First-principles data

r²SCAN+rVV10 gives the reaction [C4H9S]* + Co(CO)3(NO) → [C4H9S]Co(CO)2(NO)* + CO at a full inhibitor layer of butanethiol (bound by BuSH → C4H9S* + ½ H2; 6.1 per nm²), less one molecule per cell, on clean (111) surface of copper (1.48 nm² surface unit cell) an interatomic distance between the reacting cobalt and sulfur atoms at the transition state of 2.35 angstrom and an interatomic distance between the reacting cobalt and carbon atoms at the transition state of 2.44 angstrom.
r²SCAN+rVV10 predicts that MoO2Cl2 adsorbed on TiN(111) surface with 1 ML of F at the lattice positions of the next N layer (0.93 nm² surface unit cell) (remark: not checked against measurements; includes a rearrangement of the surface) has an energy change on adsorption of the intact molecule (negative if bound) of -0.75 eV.
transition-state theory on HSE06-D3(BJ)//r²SCAN+rVV10 gives the reaction O-[C3H9Si]* + Y(MeCp)3 → O-Y(MeCp)2* + [C3H9Si]MeCp (Y(MeCp)3 = tris(methylcyclopentadienyl)yttrium) at a full inhibitor layer of (dimethylamino)trimethylsilane (bound by SiMe3(NMe2) + H* → SiC3H9* + C2H7N; 2.5 per nm²), less one molecule per cell, on a-HfO2 (6.7 OH/nm²) (10 Pa gas pressure, 1.19 nm² cell) (remark: not checked against measurements; a higher saddle may lie on the way; a spectator ligand has slipped on or left its metal; one patch of a glass that a learned potential made; with estimated vibrations) a log10 of the net rate per site in s⁻¹ at 150 °C, ignoring competing reactions of -33.4, a log10 of the net rate per site in s⁻¹ at 250 °C, ignoring competing reactions of -27.6 and a log10 of the net rate per site in s⁻¹ at 350 °C, ignoring competing reactions of -23.8.
ωB97M-V//r²SCAN+rVV10 gives the reaction N-H* + HfCp(NMe2)3 → N-Hf(NMe2)3* + CpH (HfCp(NMe2)3 = (cyclopentadienyl)tris(dimethylamido)hafnium) on NH2-terminated α-cristobalite SiO2(101) (4.9 NH2/nm²) (1.63 nm² surface unit cell) (remark: not checked against measurements; the slab has a lower form; the surface is metastable, as it has a lower form) a reaction energy to the adsorbed products, relative to the separated reactants of -0.33 eV, a reaction energy from the separated reactants to the separated products of 0.14 eV and a desorption energy E_des of the gas-phase product of 0.48 eV.
transition-state theory on optB88-vdW//r²SCAN+rVV10 gives MoF6 adsorbed on Ru(0001) surface with a full monolayer of hydrogen adsorbed at fcc sites (10 Pa gas pressure, 1.01 nm² cell) (remark: not checked against measurements; a structure isn't fully relaxed; another reaction may be faster) a log10 θeq of the intact molecule at 250 °C, neglecting reactions of -5.8.
r²SCAN+rVV10 gives the reaction C4H9S* → C4H9* + S* at a full inhibitor layer of butanethiol (bound by BuSH + OH* → C4H9S* + H2O; 3.8 per nm²) on model ruthenium native oxide, disordered RuO2 on Ru(0001), OH density 3.8 per nm² (1.57 nm² surface unit cell) (remark: this method missed its lab check on layers' densities and losses; its electronic state is in doubt; one patch of a glass that a learned potential made) an activation barrier of 1.75 eV.
transition-state theory on optB88-vdW//r²SCAN+rVV10 gives the reaction Hf(OiPr)4 → C12H27HfO4* + H* (by C-H scission; Hf(OiPr)4 = tetraisopropoxohafnium) on clean (0001) surface of cobalt (10 Pa gas pressure, 1.47 nm² cell) (remark: r2SCAN+rVV10 missed its lab check on sticking probabilities; assumes that the H is carried off; with estimated vibrations) a log10 of the net rate per site in s⁻¹ at 150 °C, ignoring competing reactions of 3.8, a log10 of the net rate per site in s⁻¹ at 250 °C, ignoring competing reactions of 4.0, a log10 of the net rate per site in s⁻¹ at 350 °C, ignoring competing reactions of 4.0 and a log10 of the net rate per site in s⁻¹ at 450 °C, ignoring competing reactions of 4.0.
optB88-vdW//r²SCAN+rVV10 gives tetrakis(tert-butoxo)hafnium adsorbed on a-Si3N4 (F: 4.3 nm⁻², NH: 4.3 nm⁻²) (1.16 nm² surface unit cell) (remark: not checked against measurements; crowded by its periodic images; one patch of a glass that a learned potential made; the slab has a lower form) an energy change on adsorption of the intact molecule (negative if bound) of -1.61 eV.
r²SCAN+rVV10 gives the reaction AlEt3 → C6H14Al* + H* (by C-H scission; AlEt3 = triethylaluminium) at a full inhibitor layer of butanethiol (bound by BuSH → C4H9S* + ½ H2; 6.1 per nm²), less one molecule per cell, on clean (110) surface of tungsten (1.48 nm² surface unit cell) (remark: not checked against measurements; from a constrained structure, not a true saddle; the inhibitors move aside, over an unknown barrier; the reference layer relaxed to a lower form; the top may be a constrained point on the way into the layer) an ETS − E(separated reactants) of 0.46 eV and a transition-state energy difference between the inhibited and uninhibited surfaces (inhibited − uninhibited, each at its best site) of 2.84 eV.
transition-state theory on rev-vdW-DF2//r²SCAN+rVV10 predicts that the reaction C5H4N* + H2O → pyridine + OH* at a full inhibitor layer of pyridine (bound by pyridine → C5H4N* + H*; 3.8 per nm²) on clean (001) surface of C54-TiSi2 (10 Pa gas pressure, 1.57 nm² cell) (remark: r2SCAN+rVV10 missed its lab check on layers' densities and losses; other bonds change too; the loss may only thin the layer; the slab has a lower form) has a log10 of the net rate per site in s⁻¹ at 150 °C, ignoring competing reactions of -1.6, a log10 of the net rate per site in s⁻¹ at 250 °C, ignoring competing reactions of -1.0, a log10 of the net rate per site in s⁻¹ at 350 °C, ignoring competing reactions of -0.6 and a log10 of the net rate per site in s⁻¹ at 450 °C, ignoring competing reactions of -0.2.
HSE06-D3(BJ)//r²SCAN+rVV10 predicts that MoO2Cl2 adsorbed on a full inhibitor layer of (dimethylamino)trimethylsilane (bound by SiMe3(NMe2) + H* → SiC3H9* + C2H7N; 2.8 per nm²), less one molecule per cell, on wurtzite-phase ZnO(0001) hydroxylated to a coverage of 5.6 bridge-bonded OH per nm² (1.44 nm² surface unit cell) (remark: not checked against measurements; includes a rearrangement of the surface; the polar slab has an unscreened field) has an energy change on adsorption of the intact molecule (negative if bound) of -2.56 eV.
r²SCAN+rVV10 predicts that the reaction MoOF3* + H2 → MoHOF2* + HF on amorphous WO3 with 4.1 OH per nm² (a model of tungsten's native oxide), carrying the product of O-H* + MoOF4 → O-MoOF3* + HF (1.46 nm² cell) (remark: not checked against measurements; one patch of a glass that a learned potential made; the precursor's own reaction is doubtful) has an activation barrier from the adsorbed state of 1.46 eV, an ETS − E(separated reactants) of 1.34 eV, a reaction energy to the adsorbed products, relative to the separated reactants of 1.13 eV, a reaction energy from the separated reactants to the separated products of 1.63 eV, an energy of the separated products relative to the separated reactants, with surface annealing of 1.34 eV and a desorption energy E_des of the gas-phase product of 0.50 eV.